DFT results

H2Si2O3 (R-3)
functional: r2SCAN+D4
D_calc: 2.06 g/cm³
ΔE vs. competing phases: 34 meV/atom
measured: density = 1.88 g/cm³ (293 K)

MgZn8As2Se6 (Imm2)
functional: r2SCAN+rVV10
D_calc: 5.18 g/cm³
cohesive energy E_c: 2.88 eV/atom

U8PtSr7Ba16O48 (P-1)
functional: HSE06 hybrid DFT
D_calc: 6.88 g/cm³
ΔE vs. competing phases: 24 meV/atom

kesterite-type ZnCu2GeSe4
functional: r2SCAN+rVV10
D_calc: 5.62 g/cm³
ΔE vs. competing phases: 3 meV/atom
cohesive energy E_c: 3.53 eV/atom
measured: ZnCu2GeSe4 (tetragonal stannite, I-42m): density = 5.5 g/cm³ (observed)

TaCs2F7 (P1)
functional: r2SCAN meta-GGA
D_calc: 4.96 g/cm³
ΔE vs. competing phases: 36 meV/atom
cohesive energy E_c: 4.99 eV/atom

zircon-type VGdO4
functional: r2SCAN meta-GGA
D_calc: 5.48 g/cm³
ΔE vs. competing phases: -211 meV/atom
cohesive energy E_c: 6.59 eV/atom
measured: density = 5.47 g/cm³ (single crystal)

Mo4TaBa5O9F21 (P1)
functional: r2SCAN meta-GGA
D_calc: 5.09 g/cm³
ΔE vs. competing phases: 14 meV/atom
cohesive energy E_c: 5.37 eV/atom

Mo2ZnO7 (P21/c)
functional: r2SCAN meta-GGA
D_calc: 3.92 g/cm³
ΔE vs. competing phases: 20 meV/atom
cohesive energy E_c: 5.26 eV/atom

Hf2TaB2 (P4/mbm), no spin
functional: r2SCAN meta-GGA
D_calc: 13.40 g/cm³
cohesive energy E_c: 7.17 eV/atom
density of states at the Fermi level: 0.70 per eV per atom

BiPtCa (F-43m)
functional: r2SCAN+rVV10
D_calc: 9.73 g/cm³
ΔE vs. competing phases: 47 meV/atom
cohesive energy E_c: 4.44 eV/atom
density of states at the Fermi level: 0.63 per eV per atom

YHfTe4 (P2/m)
functional: r2SCAN+rVV10
D_calc: 6.61 g/cm³
cohesive energy E_c: 4.61 eV/atom
density of states at the Fermi level: 0.398 per eV per atom

Zn3HgO4 (I-4m2)
functional: r2SCAN+rVV10
D_calc: 6.90 g/cm³
ΔE vs. competing phases: 77 meV/atom
cohesive energy E_c: 3.41 eV/atom

TiSi2O6 (C2/c)
functional: r2SCAN meta-GGA
D_calc: 3.17 g/cm³
cohesive energy E_c: 6.55 eV/atom

TaTi6ScN8 (Fm-3m)
functional: revTPSS
D_calc: 6.60 g/cm³
density of states at the Fermi level: 0.41 per eV per atom

VF4 (P21/c)
functional: r2SCAN+rVV10
D_calc: 3.50 g/cm³
ΔE vs. competing phases: -37 meV/atom
cohesive energy E_c: 4.83 eV/atom
measured: density = 3.15 g/cm³ (293 K, pyknometry), cohesive energy = 4.63 eV per atom (heats of formation)

InPdMg (F-43m)
functional: GGA-PBEsol
D_calc: 6.55 g/cm³
ΔE vs. competing phases: 70 meV/atom
density of states at the Fermi level: 0.46 per eV per atom

RuLa2N3 (Immm)
functional: r2SCAN meta-GGA
D_calc: 7.50 g/cm³
cohesive energy E_c: 5.86 eV/atom
density of states at the Fermi level: 0.03 per eV per atom

Mn5Si3-type Zr5Si3 (P63/mcm)
functional: r2SCAN meta-GGA
D_calc: 5.82 g/cm³
ΔE vs. competing phases: 22 meV/atom
cohesive energy E_c: 6.17 eV/atom
density of states at the Fermi level: 0.37 per eV per atom
measured: density = 5.9 g/cm³

Ir3RuTe8 (P-3m1)
functional: r2SCAN meta-GGA
D_calc: 9.39 g/cm³
ΔE vs. competing phases: 107 meV/atom
cohesive energy E_c: 4.07 eV/atom
density of states at the Fermi level: 0.73 per eV per atom

Rh2Na4As4F (P4/mnc)
functional: r2SCAN+rVV10
D_calc: 5.10 g/cm³
ΔE vs. competing phases: 168 meV/atom
cohesive energy E_c: 3.51 eV/atom
density of states at the Fermi level: 0.25 per eV per atom

TaNiP (Pnma)
functional: r2SCAN meta-GGA
D_calc: 11.76 g/cm³
ΔE vs. competing phases: 1 meV/atom
cohesive energy E_c: 6.11 eV/atom
density of states at the Fermi level: 0.13 per eV per atom

CeN2 (C2/c)
functional: r2SCAN meta-GGA
D_calc: 6.93 g/cm³
ΔE vs. competing phases: 31 meV/atom
cohesive energy E_c: 5.72 eV/atom

Al9Th6CsSi7As2 (P-6m2)
functional: r2SCAN meta-GGA
D_calc: 6.22 g/cm³
ΔE vs. competing phases: 39 meV/atom
cohesive energy E_c: 4.82 eV/atom
density of states at the Fermi level: 0.59 per eV per atom

In2Ir2Tm3Ho5 (F-43m)
functional: r2SCAN meta-GGA
D_calc: 10.54 g/cm³
ΔE vs. competing phases: 16 meV/atom
density of states at the Fermi level: 0.54 per eV per atom